DFT results

Q: What does rev-vdW-DF2//r2SCAN+rVV10 give for the reaction Cl* + H* → HCl(g) (recombinative desorption; both atoms leave one Si atom) with both atoms from the first of two neighbouring top atoms that aren't dimerised (SiH-Cl and SiH-H) on otherwise H-covered Si(001)-2×1, strained by +3.0% in its plane (2.51 nm² cell) (remark: r2SCAN+rVV10 missed its lab check on barriers)?
A: The barrier height is 2.49 eV and the backward barrier from the adsorbed products is 0.45 eV.

Q: What does r2SCAN+rVV10 give for the etch step (*O)2SiF2 + CF4(g) → (*O)SiF3 + *OCF3 (CF4 breaking the Si-O back bond; once the site has reacted with 1 HF) on hydroxylated (101) face of α-cristobalite (SiO2) bearing 4.9 Q³ silanols per nm² (A_cell = 1.63 nm²) (remark: this method missed its lab check on barriers)?
A: The activation energy from the adsorbed state is 3.11 eV, the TS energy relative to isolated reactants is 2.85 eV, the ΔE‡_rev is 2.72 eV and the overall barrier height (largest energy of any state relative to any preceding state) is 3.11 eV.